Relaxed structures from a DFT study of an As vacancy near the interface of HfO2 on In-terminated InAs(001)

They can include metastable forms and reference structures, such as a clean host or a free molecule. Learned potentials proposed many of the starting structures, and made any amorphous part.

A periodic cell (As79H4Hf84In96O190, charge -3), relaxed in HSE06:
453
Lattice="12.2171 12.2171 0 -12.2171 12.2171 0 -0.5656 0.4822 28.2393" pbc="T T T"
O -11.314 12.968 0.049
O 0.895 12.964 0.045
In -0.182 14.987 0.241
In -6.314 15.498 0.219
In 5.901 15.498 0.229
In -0.166 2.759 0.255
In -3.616 6.886 0.409
In -3.609 19.094 0.424
In -2.917 11.891 0.454
In 9.303 11.89 0.456
In -9.343 12.335 0.734
In 2.862 12.338 0.744
In 2.728 6.527 0.778
In 2.738 18.729 0.767
As -1.567 7.946 1.621
As -1.561 20.165 1.622
As 1.209 4.62 1.747
As -4.842 4.897 1.729
As 1.212 16.831 1.735
As -4.844 17.11 1.734
As -4.85 10.775 1.787
As 7.368 10.782 1.796
As -7.69 7.999 1.853
As 4.518 8.012 1.872
As -1.827 13.817 1.853
As 10.384 13.819 1.855
As -7.641 13.893 1.933
As 4.571 13.894 1.936
As 1.32 10.694 2.041
As 1.324 22.91 2.03
In -0.326 6.215 3.226
In -0.318 18.427 3.215
In 2.897 3.216 3.274
In -3.198 9.266 3.263
In 9.018 9.261 3.265
In 2.892 15.434 3.276
In -3.353 15.482 3.271
In 8.853 15.482 3.274
In 5.886 6.322 3.384
In -6.239 12.309 3.433
In -0.214 12.332 3.385
In 5.967 12.309 3.442
In 11.997 12.325 3.376
In 5.883 18.532 3.379
In 2.895 9.26 3.521
In 2.9 21.461 3.491
As 1.352 1.675 4.812
As -1.782 4.7 4.824
As 1.277 7.653 4.841
As 1.364 13.893 4.825
As -1.762 16.913 4.82
As 1.289 19.863 4.825
As 4.349 4.757 4.857
As -4.735 7.794 4.855
As 7.49 7.792 4.864
As -7.783 10.803 4.947
As -1.764 10.809 4.878
As 10.445 10.812 4.877
As -4.75 13.905 4.886
As 7.455 13.908 4.896
As 4.35 16.969 4.862
As 4.429 10.822 4.979
In -0.2 3.178 6.337
In -0.179 15.403 6.347
In -0.199 21.459 6.328
In -3.278 6.227 6.382
In 2.812 6.219 6.434
In -6.248 9.281 6.444
In -0.197 9.254 6.357
In -9.373 12.346 6.36
In 8.944 12.332 6.43
In -3.243 12.351 6.42
In 2.844 12.368 6.411
In -6.327 15.425 6.368
In 5.863 15.403 6.387
In -3.255 18.436 6.382
In 2.813 18.434 6.43
In 5.965 9.273 6.456
As 1.263 4.702 7.933
As -1.736 7.737 7.891
As 4.385 7.739 7.911
As 1.368 10.751 7.886
As -7.858 13.867 7.863
As -1.668 13.857 7.892
As 4.364 13.873 7.948
As 10.52 13.855 7.886
As -4.802 16.94 7.893
As 7.381 16.949 7.899
As -1.704 19.95 7.883
As 4.382 19.972 7.914
As 1.355 22.972 7.851
As -4.733 10.802 7.974
As 7.476 10.786 7.997
As 1.289 16.928 7.957
In 8.954 15.406 9.345
In -0.17 12.264 9.398
In -6.335 12.351 9.401
In -9.394 15.367 9.394
In -3.207 15.426 9.356
In -0.197 24.46 9.371
In -0.237 6.262 9.484
In -3.203 9.232 9.496
In 2.913 9.274 9.492
In 5.815 12.239 9.479
In 2.83 15.403 9.468
In -6.307 18.463 9.475
In -0.217 18.488 9.501
In 5.875 18.461 9.478
In -3.227 21.381 9.499
In 2.88 21.502 9.461
As -4.751 13.891 10.806
As 7.429 13.858 10.805
As -1.84 4.743 10.944
As -10.961 13.825 10.87
As 1.314 13.814 10.925
As -7.878 16.882 10.884
As -4.803 7.743 11.03
As 1.332 7.752 11.002
As -1.554 10.657 10.985
As -7.8 10.805 10.974
As -1.784 16.97 10.967
As 4.307 16.992 11.013
As -4.784 19.931 11.043
As 1.332 20.028 11.036
As -1.575 22.86 10.953
As 4.506 10.606 11.101
In 8.915 12.163 12.173
In -3.228 12.256 12.187
In -0.385 3.066 12.348
In 5.973 15.44 12.331
In 2.858 12.218 12.358
In -9.388 12.37 12.396
In -0.265 15.365 12.369
In -6.133 15.537 12.355
In 2.749 6.08 12.475
In -3.294 6.241 12.609
In -6.257 9.325 12.589
In -3.39 18.326 12.644
In 2.795 18.525 12.629
In 0.024 9.284 12.752
In -0.053 21.518 12.768
In 5.85 8.822 12.973
As 4.483 13.809 13.682
As 10.162 13.81 13.731
As -7.739 13.944 13.663
As -1.972 13.906 13.744
As 1.129 4.444 13.93
As 7.657 10.7 13.862
As -4.518 10.811 13.916
As 1.246 16.807 14.005
As 7.331 16.864 14.116
As -1.709 19.873 14.142
As -1.645 7.637 14.169
As -7.921 7.936 14.17
As -10.719 11.032 14.215
As 1.543 10.956 14.245
As -5.109 17.051 14.222
In 4.034 7.037 14.69
In 6.019 12.274 15.123
In -6.253 12.38 15.098
In 3.092 15.367 15.201
In -9.098 15.524 15.232
In -0.386 0.431 15.308
In -0.355 12.601 15.254
In -3.706 15.118 15.396
In -0.699 5.49 15.472
In 8.519 14.906 15.497
In -0.672 17.836 15.499
In 5.593 18.283 15.474
In -2.87 21.767 15.597
In -2.813 9.476 15.653
In -8.982 9.728 15.933
O 3.733 5.172 16.004
In 3.291 9.435 15.973
O -1.141 10.788 16.035
O -1.15 23.03 16.039
O -2.158 4.118 16.118
O -2.068 16.387 16.077
O 3.927 17.096 16.059
O -7.082 10.825 16.209
O 5.217 10.743 16.252
O -5.579 13.876 16.435
O 6.679 13.877 16.437
O -9.487 14.048 16.591
O 2.684 13.957 16.597
O -0.156 1.99 16.789
O -0.179 14.146 16.801
H -3.974 9.315 16.916
H 8.358 9.337 16.994
O 9.412 13.928 17.202
O -2.87 14.021 17.154
O 1.586 21.508 17.309
O 1.558 9.248 17.386
O -1.315 8.369 17.604
O 5.631 18.544 17.628
O -1.242 20.57 17.624
O -0.436 5.38 17.669
O -3.777 6.556 17.654
Hf -0.257 10.116 17.739
O -0.41 17.615 17.686
O -3.735 18.772 17.691
Hf -0.276 22.34 17.726
Hf -1.516 3.234 17.823
O -8.083 9.068 17.802
Hf -1.51 15.455 17.779
O 5.58 6.451 17.882
O 4.133 9.101 17.948
Hf 3.969 5.375 18.002
Hf 1.437 13.906 18.026
Hf -10.746 13.977 18.01
Hf 3.877 17.507 18.064
Hf -6.54 10.39 18.163
Hf 5.694 10.361 18.195
Hf -6.389 14.067 18.236
O -7.49 15.653 18.237
O 0.803 11.941 18.323
O -11.42 11.978 18.285
Hf 5.848 14.021 18.269
O 4.707 15.573 18.317
Hf -1.969 6.733 18.495
O -4.686 11.404 18.499
O -7.311 12.31 18.481
O 4.91 12.285 18.512
Hf -1.952 18.962 18.515
O 2.284 3.917 18.566
O -2.105 10.933 18.591
O 10.137 10.923 18.634
O 7.548 11.426 18.563
O 2.29 16.148 18.554
O 2.323 6.552 18.733
Hf -3.158 12.753 18.736
O 2.313 18.768 18.69
Hf 9.089 12.725 18.816
Hf -5.132 6.832 18.981
O -5.305 8.904 18.982
O 6.95 8.915 19.033
Hf -5.111 19.048 19.012
O -2.484 4.6 19.138
Hf 2.566 8.692 19.136
O -2.455 16.793 19.141
Hf 2.582 20.921 19.074
O 0.098 3.114 19.199
O 0.107 15.316 19.186
O -4.677 14.252 19.252
O 7.552 14.269 19.266
Hf 0.807 5.188 19.402
Hf 0.777 17.388 19.423
O -2.184 14.326 19.624
O -2.194 2.144 19.654
O 0.443 9.644 19.708
Hf -3.571 9.996 19.7
Hf 8.658 9.983 19.739
O -9.64 13.492 19.665
O 2.598 13.53 19.681
O 0.475 21.87 19.675
O -9.304 10.603 19.764
O 2.895 10.601 19.831
O -3.198 7.797 19.863
O -3.136 20.04 19.899
O -0.458 6.871 19.971
O 4.361 17.35 20.041
O -0.429 19.079 20.002
O -4.979 5.108 20.086
O 4.346 5.116 20.09
O -4.953 17.3 20.118
O -7.872 7.934 20.182
O -6.87 10.487 20.231
Hf 3.483 15.444 20.221
Hf -8.729 15.508 20.204
O 4.309 7.952 20.273
O 5.351 10.472 20.284
Hf -10.982 11.562 20.346
Hf -3.745 15.716 20.298
Hf 8.461 15.741 20.316
Hf 1.216 11.519 20.415
Hf -7.979 12.161 20.44
O -7.183 14.148 20.395
O 5.05 14.116 20.435
Hf 4.239 12.128 20.473
O -0.491 12.541 20.594
O 11.73 12.549 20.599
O -3.221 11.866 20.708
O 9.011 11.871 20.765
O 2.113 4.919 20.998
O 2.143 17.137 20.982
Hf -0.691 2.406 21.106
O 1.815 7.862 21.149
Hf -0.689 14.61 21.088
O 1.849 20.107 21.1
O -2.01 9.557 21.242
Hf -0.073 8.425 21.268
Hf -0.049 20.669 21.257
O -1.984 21.788 21.269
O -0.309 4.549 21.412
Hf 3.458 6.507 21.427
O -0.288 16.759 21.396
Hf 3.458 18.748 21.398
O -5.344 7.336 21.477
Hf -6.609 8.936 21.487
Hf 5.609 8.917 21.529
O -5.327 19.545 21.487
O -4.554 9.793 21.695
O 7.68 9.787 21.732
O -9.565 12.201 21.817
O 2.64 12.205 21.841
O 1.211 14.752 21.843
O 1.199 2.537 21.854
O -6.416 12.383 21.891
O 5.804 12.365 21.926
O -2.514 3.262 21.993
Hf -3.356 7.987 22.003
O -5.249 15.514 22.035
O -2.497 15.476 21.972
O 6.956 15.532 22.026
Hf -3.334 20.2 22.026
O -3.347 5.884 22.054
Hf -1.664 11.534 22.068
Hf 10.584 11.532 22.093
O -3.333 18.108 22.079
O 0.384 10.472 22.188
O 0.404 22.694 22.181
Hf -5.32 5.333 22.32
O -8.505 15.136 22.263
O 3.722 15.143 22.273
Hf -5.309 17.538 22.312
O -7.211 17.845 22.534
O 4.994 17.859 22.507
Hf -6.72 14.208 22.581
Hf 5.505 14.198 22.598
O -1.06 1.201 22.714
O -1.375 7.47 22.658
O -1.054 13.409 22.703
O -1.349 19.697 22.664
Hf -1.671 5.113 22.813
O -7.995 8.084 22.773
O 4.236 8.054 22.835
Hf -1.652 17.331 22.807
Hf 1.398 4.476 22.884
Hf 1.417 16.696 22.867
O -6.645 10.136 23.225
Hf -5.08 11.435 23.151
Hf 7.151 11.417 23.166
Hf -9.895 13.688 23.209
Hf 2.319 13.692 23.227
O 2.724 5.885 23.321
O 5.577 10.125 23.262
O 2.725 18.125 23.297
O -3.199 12.275 23.398
O 9.033 12.257 23.45
O 0.068 5.648 23.841
O 0.086 17.856 23.829
O -3.621 8.081 23.974
Hf -2.387 14.176 23.978
Hf 9.826 14.175 23.995
O -3.605 20.296 23.996
O -1.148 3.535 24.142
O -1.389 10.649 24.054
O -8.137 13.293 24.099
O -5.529 13.302 24.082
O 4.082 13.296 24.106
O 6.702 13.307 24.09
O -1.146 15.75 24.131
O -1.369 22.856 24.067
O 1.881 3.177 24.326
O -5.36 5.361 24.34
O 1.878 15.404 24.321
O -5.333 17.576 24.344
Hf 4.518 6.177 24.429
Hf 0.71 10.611 24.369
O -11.197 12.659 24.355
O 1.014 12.658 24.358
Hf 4.512 18.39 24.414
Hf 0.726 22.829 24.363
Hf -7.956 9.274 24.549
Hf 4.258 9.268 24.582
O -2.4 5.76 24.689
O 0.369 8.608 24.715
O -9.47 10.603 24.714
O 2.735 10.595 24.725
O -2.38 17.973 24.689
O 0.388 20.827 24.715
Hf -1.638 7.843 24.802
Hf -1.622 20.068 24.806
O -3.833 15.248 24.901
O 8.377 15.257 24.904
O 7.748 10.546 24.982
O -4.469 10.557 24.959
O -6.463 7.84 25.053
O 5.756 7.834 25.096
O 3.179 7.667 25.287
O 3.187 19.889 25.261
O -8.089 16.787 25.424
O 4.122 16.787 25.408
O -1.588 13.177 25.525
O 10.636 13.18 25.537
Hf -0.647 4.827 25.723
Hf -4.743 8.601 25.716
Hf 7.485 8.59 25.737
Hf -2.614 11.216 25.659
Hf 9.606 11.217 25.657
Hf -0.634 17.043 25.712
Hf -3.975 4.889 25.88
Hf -5.217 14.048 25.949
Hf -3.966 17.106 25.87
O -2.534 9.145 26.04
Hf -8.312 12.265 25.99
Hf 3.902 12.264 26.005
Hf 6.999 14.05 25.957
Hf 1.333 7.388 26.113
O -7.18 10.445 26.058
O 5.029 10.447 26.084
Hf 1.347 19.605 26.109
O -2.513 21.365 26.052
O 1.36 5.356 26.193
O -0.698 6.837 26.25
O 1.37 17.573 26.188
O -0.68 19.052 26.245
Hf 2.537 3.692 26.285
O 0.216 11.128 26.329
Hf -11.87 13.232 26.295
Hf 0.34 13.234 26.295
Hf 2.538 15.906 26.284
O 0.238 23.348 26.332
O -9.788 13.677 26.495
O 2.423 13.677 26.489
O 0.257 3.14 26.58
O -4.141 6.77 26.621
O 0.265 15.354 26.573
O -4.124 18.978 26.634
O -3.998 12.72 26.659
O 8.22 12.725 26.664
O -6.933 13.471 26.685
O 5.281 13.474 26.692
O -2.196 4.359 26.971
O -5.318 15.864 26.967
O 6.892 15.868 26.972
O -2.174 16.568 26.971
H 2.869 6.716 27.431
H 2.884 18.937 27.416
O -5.303 8.905 27.661
O 6.923 8.901 27.68
O -2.134 11.176 27.676
O 10.092 11.186 27.676
O 0.989 8.455 27.765
O 1.001 20.668 27.761
O -8.71 11.501 27.859
O 3.5 11.51 27.871
O -8.825 16.277 27.983
O 3.396 16.285 27.977
In -0.398 10.04 28.189
In -7.042 10.115 28.213
In 5.177 10.116 28.231
In -0.393 22.255 28.178

A periodic cell (As79H4Hf84In96O190, charge -4, net moment 1 μB), relaxed in HSE06:
453
Lattice="12.2171 12.2171 0 -12.2171 12.2171 0 -0.5656 0.4822 28.2393" pbc="T T T"
O 0.887 12.97 0.043
O -11.318 12.971 0.051
In -0.183 14.99 0.237
In -6.31 15.51 0.227
In 5.905 15.504 0.224
In -0.162 2.767 0.259
In -3.607 6.889 0.416
In 9.307 11.905 0.449
In -3.607 19.107 0.412
In -2.911 11.9 0.454
In -9.342 12.346 0.734
In 2.869 12.352 0.725
In 2.735 6.54 0.784
In 2.735 18.748 0.773
As -1.563 7.96 1.622
As -1.565 20.183 1.616
As 1.212 4.635 1.747
As -4.843 4.909 1.727
As 1.207 16.848 1.728
As -4.844 17.132 1.731
As -4.852 10.793 1.781
As 7.368 10.801 1.786
As -7.696 8.024 1.856
As 4.52 8.032 1.874
As -1.833 13.833 1.851
As 10.385 13.834 1.855
As -7.643 13.909 1.933
As 4.572 13.908 1.931
As 1.327 10.716 2.035
As 1.323 22.927 2.031
In -0.315 6.237 3.231
In -0.317 18.451 3.211
In 2.901 3.239 3.279
In -3.199 9.286 3.257
In 9.018 9.287 3.261
In -3.355 15.505 3.27
In 2.893 15.458 3.264
In 8.863 15.508 3.275
In -6.326 6.347 3.371
In 5.891 6.346 3.387
In -6.237 12.327 3.431
In 5.974 12.332 3.44
In 12.006 12.35 3.377
In -0.212 12.353 3.377
In 2.897 9.285 3.522
In 2.897 21.488 3.502
As 1.356 1.703 4.816
As -1.771 4.726 4.827
As 1.282 7.679 4.844
As 1.356 13.93 4.81
As -1.766 16.944 4.812
As 4.342 17.014 4.837
As 1.277 19.896 4.83
As 4.348 4.787 4.856
As -4.725 7.815 4.855
As 7.487 7.829 4.862
As -1.775 10.839 4.863
As 10.447 10.842 4.871
As -4.758 13.933 4.882
As 7.458 13.941 4.89
As -7.784 10.833 4.952
As 4.431 10.853 4.975
In -0.177 3.221 6.349
In -0.212 9.286 6.342
In -0.187 15.433 6.341
In -0.205 21.499 6.343
In -3.251 6.265 6.394
In 2.825 6.256 6.446
In -6.247 9.303 6.437
In -9.362 12.388 6.373
In -3.248 12.379 6.415
In 2.842 12.412 6.392
In 8.962 12.375 6.424
In -6.333 15.454 6.37
In 5.874 15.474 6.358
In -3.25 18.477 6.376
In 2.804 18.462 6.423
In 5.959 9.307 6.464
As 1.336 10.811 7.843
As -1.682 1.68 7.885
As 1.282 4.742 7.948
As -1.702 7.761 7.909
As 4.387 7.781 7.924
As -7.864 13.919 7.886
As -1.681 13.895 7.884
As 4.343 13.974 7.891
As -4.799 16.98 7.873
As 7.4 16.986 7.896
As -1.727 20 7.895
As 4.383 19.989 7.902
As 1.358 23.015 7.856
As -4.736 10.826 7.964
As 7.48 10.841 7.979
As 1.269 16.967 7.95
In -3.228 15.459 9.347
In 2.856 3.233 9.45
In -3.219 3.253 9.357
In -0.187 12.303 9.394
In -6.339 12.375 9.391
In 5.844 12.388 9.383
In 2.876 21.516 9.447
In -0.169 24.529 9.386
In -0.16 6.331 9.538
In -3.199 9.259 9.485
In 2.845 9.324 9.452
In 2.809 15.448 9.469
In -6.295 18.479 9.478
In -0.243 18.521 9.498
In 5.881 18.489 9.474
In -3.253 21.439 9.522
As -4.755 13.912 10.801
As 7.457 13.926 10.793
As 4.321 4.793 10.946
As 4.406 10.838 10.909
As -10.942 13.894 10.903
As 1.272 13.879 10.922
As -1.551 22.905 10.938
As -1.791 4.795 10.955
As -4.796 7.765 11.022
As -1.564 10.688 10.971
As -7.798 10.808 10.954
As -1.833 17.023 10.968
As 4.302 17.025 11.007
As 1.327 20.045 11.027
As 1.435 7.777 11.068
As 7.348 7.819 11.066
In 8.971 12.245 12.157
In -3.25 12.264 12.185
In -6.2 15.544 12.299
In 5.964 15.469 12.327
In -0.247 3.242 12.426
In 2.768 12.26 12.387
In -9.382 12.369 12.374
In -0.319 15.406 12.373
In -3.274 6.275 12.609
In -6.251 9.344 12.583
In -3.405 18.458 12.615
In 2.783 18.545 12.632
In 3.308 6.649 12.745
In 5.477 9.06 12.727
In 0.051 9.329 12.728
In -0.051 21.54 12.756
As 7.627 10.71 13.72
As 4.48 13.821 13.669
As -7.731 13.916 13.653
As 10.237 13.899 13.711
As -1.982 13.897 13.751
As 1.301 4.738 13.917
As -4.503 10.799 13.92
As 1.227 16.822 14.004
As 7.339 16.886 14.105
As -1.618 7.647 14.158
As -7.919 7.946 14.167
As -10.714 11.037 14.209
As -5.02 16.978 14.169
As -1.708 19.899 14.151
As 1.575 10.907 14.282
In -6.243 12.358 15.09
In 6.144 12.36 15.059
In 5.16 6.439 15.239
In -0.33 12.564 15.221
In -9.206 15.425 15.174
In 3.085 15.372 15.187
In -0.387 0.429 15.302
In -3.709 15.031 15.433
In -0.648 5.492 15.474
In 4.01 9.293 15.529
In 8.556 14.939 15.484
In -0.705 17.823 15.501
In 5.592 18.286 15.471
In -2.928 21.836 15.511
In -2.787 9.417 15.705
In -8.989 9.726 15.933
O -1.161 10.784 16.043
O -1.17 23.035 16.032
O -2.135 4.133 16.125
O 3.845 4.884 16.103
O -2.103 16.377 16.091
O 3.919 17.102 16.051
O -7.085 10.818 16.218
O 5.551 10.78 16.247
O 6.711 13.923 16.432
O -5.584 13.858 16.451
O -9.541 13.963 16.563
O 2.67 13.964 16.582
O -0.167 1.977 16.803
O -0.197 14.149 16.795
H -4.071 9.327 16.857
H 8.364 9.367 16.945
O 9.412 13.93 17.213
O -2.882 14 17.183
O 1.577 21.497 17.307
O 1.437 9.097 17.441
O -1.415 8.371 17.578
O 5.619 18.538 17.63
O -1.254 20.547 17.64
O -0.437 5.379 17.684
O -3.797 6.527 17.665
Hf -0.256 10.084 17.733
O -0.427 17.6 17.688
O -3.776 18.768 17.705
Hf -0.298 22.314 17.714
Hf -1.517 3.234 17.829
O 5.582 6.342 17.782
O -8.094 9.056 17.808
O 4.19 9.098 17.787
Hf -1.516 15.441 17.784
Hf -10.759 13.943 18.012
Hf 1.421 13.888 18.004
Hf 3.943 5.245 18.067
Hf 3.867 17.497 18.056
Hf -6.542 10.364 18.167
Hf 5.735 10.368 18.193
O 0.791 11.926 18.299
O -11.431 11.953 18.288
Hf -6.383 13.997 18.266
Hf 5.856 14.022 18.257
O -7.523 15.536 18.34
O 4.702 15.564 18.304
Hf -1.986 6.721 18.494
O -4.714 11.413 18.533
O -7.338 12.266 18.509
O 4.918 12.281 18.488
O 2.281 16.141 18.546
Hf -1.979 18.943 18.526
O 2.271 3.866 18.592
O -2.147 10.916 18.594
O 10.145 10.917 18.642
O 7.564 11.422 18.607
O 2.351 6.496 18.718
O 2.303 18.756 18.686
Hf -3.159 12.73 18.766
Hf 9.103 12.723 18.827
Hf -5.147 6.814 18.989
Hf 2.63 8.678 18.96
O -5.3 8.887 18.98
O 6.963 8.903 19.025
Hf -5.162 19.035 19.007
O -2.493 4.588 19.146
O -2.468 16.789 19.147
Hf 2.57 20.899 19.071
O 0.085 3.11 19.207
O 0.101 15.304 19.189
O -4.687 14.235 19.291
O 7.554 14.259 19.272
Hf 0.8 5.182 19.403
Hf 0.766 17.374 19.419
O -2.193 14.324 19.635
O -2.191 2.136 19.674
O 0.316 9.705 19.74
Hf -3.579 9.978 19.715
Hf 8.672 9.973 19.747
O -9.656 13.441 19.674
O 2.591 13.517 19.662
O 0.464 21.851 19.67
O -9.311 10.562 19.799
O 2.877 10.573 19.75
O -3.206 7.779 19.873
O -3.143 20.025 19.907
O -0.463 6.86 19.964
O 4.352 17.333 20.035
O -0.443 19.062 20.003
O -4.986 5.09 20.095
O -7.875 17.262 20.117
O -4.967 17.301 20.114
O -7.872 7.909 20.189
O 4.415 7.869 20.202
O -6.868 10.448 20.243
Hf 3.472 15.426 20.205
O 5.328 10.454 20.279
Hf -10.985 11.546 20.341
Hf -8.773 15.432 20.263
Hf -3.753 15.713 20.308
Hf 8.46 15.727 20.326
Hf 1.205 11.492 20.382
Hf 4.225 12.114 20.442
O 5.043 14.1 20.418
Hf -7.983 12.107 20.475
O -7.213 14.087 20.461
O -0.491 12.532 20.594
O 11.734 12.544 20.605
O -3.223 11.853 20.735
O 9.025 11.864 20.782
O 2.104 4.931 20.999
O 2.135 17.118 20.977
Hf -0.682 2.401 21.11
O 1.838 7.882 21.066
Hf -0.695 14.593 21.09
O 1.842 20.084 21.099
Hf -0.053 8.422 21.245
O -2.03 9.541 21.266
Hf -0.053 20.653 21.253
O -1.981 21.778 21.276
O -0.305 4.534 21.427
Hf 3.45 6.521 21.387
O -0.295 16.742 21.4
Hf 3.453 18.725 21.397
O -5.345 7.315 21.487
Hf -6.612 8.907 21.504
Hf 5.612 8.903 21.512
O -5.313 19.54 21.5
O -4.564 9.772 21.71
O 7.683 9.78 21.721
O 1.248 2.539 21.813
O -9.573 12.186 21.837
O 2.643 12.174 21.816
O 1.207 14.733 21.837
O -6.412 12.34 21.917
O 5.803 12.351 21.904
O -2.509 3.248 22.006
Hf -3.349 7.97 22.01
O -5.263 15.509 22.037
O -2.507 15.461 21.982
O 6.955 15.515 22.028
Hf -3.334 20.185 22.025
O -3.346 5.866 22.058
Hf -1.656 11.512 22.077
Hf 10.596 11.527 22.101
O -3.337 18.088 22.079
O 0.387 10.464 22.208
O 0.404 22.681 22.184
Hf -5.321 5.316 22.325
O 3.714 15.121 22.258
O -8.492 15.151 22.316
Hf -5.317 17.534 22.318
O 4.992 17.837 22.506
O -7.209 17.896 22.526
Hf -6.717 14.182 22.593
Hf 5.498 14.179 22.582
O -1.03 1.198 22.727
O -1.367 7.46 22.658
O -1.061 13.394 22.706
O -1.35 19.682 22.669
Hf -1.666 5.11 22.822
O -8.001 8.058 22.787
O 4.192 8.1 22.785
Hf -1.656 17.315 22.81
Hf 1.407 4.482 22.884
Hf 1.414 16.674 22.865
Hf 7.158 11.412 23.144
O -6.646 10.108 23.242
Hf -5.073 11.404 23.157
Hf -9.896 13.682 23.219
Hf 2.317 13.667 23.206
O 2.722 5.902 23.303
O 5.596 10.118 23.259
O 2.722 18.102 23.295
O -3.192 12.247 23.423
O 9.043 12.259 23.452
O 0.076 5.646 23.846
O 0.085 17.837 23.829
O -3.617 8.072 23.982
Hf -2.396 14.162 23.98
Hf 9.831 14.174 23.989
O -3.606 20.288 23.997
O -1.387 10.625 24.068
O -8.141 13.271 24.102
O -5.518 13.29 24.087
O 4.078 13.279 24.093
O 6.701 13.3 24.074
O -1.152 15.736 24.136
O -1.365 22.854 24.072
O -1.145 3.535 24.151
O 1.86 3.17 24.326
O -5.357 5.354 24.344
O 1.884 15.379 24.313
O -5.334 17.559 24.345
Hf 4.496 6.175 24.421
Hf 0.712 10.603 24.368
O -11.19 12.649 24.366
O 1.015 12.651 24.356
Hf 4.509 18.377 24.411
Hf 0.727 22.82 24.367
Hf -7.957 9.257 24.563
Hf 4.256 9.271 24.557
O -2.394 5.76 24.695
O 0.38 8.603 24.72
O -9.472 10.586 24.723
O 2.739 10.599 24.721
O -2.381 17.966 24.691
O 0.384 20.82 24.721
Hf -1.631 7.846 24.8
Hf -1.627 20.06 24.81
O -3.832 15.242 24.908
O 8.382 15.252 24.902
O -4.476 10.54 24.975
O 7.752 10.544 24.968
O -6.466 7.823 25.067
O 5.751 7.829 25.062
O 3.178 7.67 25.276
O 3.181 19.87 25.264
O -8.099 16.778 25.404
O 4.123 16.771 25.4
O -1.589 13.168 25.527
O 10.638 13.181 25.538
Hf -0.64 4.828 25.726
Hf -4.742 8.584 25.724
Hf 7.474 8.592 25.72
Hf -2.619 11.206 25.661
Hf 9.603 11.216 25.654
Hf -0.634 17.035 25.712
Hf -3.969 4.883 25.883
Hf 6.995 14.045 25.942
Hf -3.97 17.101 25.871
O -2.534 9.135 26.048
Hf -8.318 12.253 25.997
Hf 3.9 12.253 25.994
Hf -5.219 14.042 25.951
Hf 1.337 7.389 26.12
O -7.188 10.433 26.069
O 5.029 10.441 26.072
Hf 1.343 19.599 26.114
O -2.52 21.363 26.05
O 1.368 5.358 26.195
O 1.372 17.566 26.184
O -0.683 19.044 26.248
Hf 2.536 3.687 26.285
O -0.691 6.838 26.252
O 0.224 11.127 26.335
Hf -11.873 13.23 26.299
Hf 0.336 13.227 26.293
Hf 2.537 15.896 26.276
O 0.241 23.346 26.337
O -9.788 13.676 26.5
O 2.423 13.667 26.498
O 0.264 3.142 26.586
O -4.14 6.758 26.631
O 0.268 15.351 26.568
O -4.131 18.979 26.625
O -4 12.717 26.66
O 8.217 12.724 26.655
O -6.935 13.458 26.682
O 5.279 13.467 26.675
O -2.19 4.357 26.974
O -5.321 15.861 26.971
O 6.894 15.86 26.969
O -2.175 16.565 26.973
H 2.877 6.724 27.436
H 2.879 18.934 27.425
O -5.3 8.901 27.667
O 6.916 8.903 27.665
O -2.134 11.178 27.677
O 10.09 11.192 27.673
O 0.994 8.46 27.769
O 0.997 20.672 27.762
O -8.714 11.503 27.867
O 3.505 11.508 27.866
O -8.817 16.285 27.973
O 3.399 16.28 27.965
In -0.395 10.047 28.194
In -7.039 10.116 28.22
In 5.178 10.12 28.224
In -0.394 22.262 28.183
